Calculated properties

* α-LiGaO₂, (112̄0) slab, d_slab = 5.8 Å: PBE ionization potential 6.05 eV
* InGaZnO4 (R3m), (11-20) surface, 8.3 Å film: revPBE+D3 ionization potential 5.91 eV
* ordered PbS₀.₈Se₀.₂ (C2/m), (100) slab, d_slab = 6.2 Å: PW91 ionization potential 4.71 eV
* Li2TiF6 (P42/mnm), (001) surface, 17.8 Å film: LDA ionization potential 8.61 eV